Computed values

compound	system	theory	remark	C_Q(¹⁷O) [MHz]
InGaZnO₄ (amorphous, quench rate = 3 K/ps)	O atom (bonded to 2 Ga and 1 Zn at 1.83 to 1.93 Å), sample 7, generated by quenching, no defect introduced	r²SCAN with semicore states	such values missed their lab check; a learned potential made the glass	6.04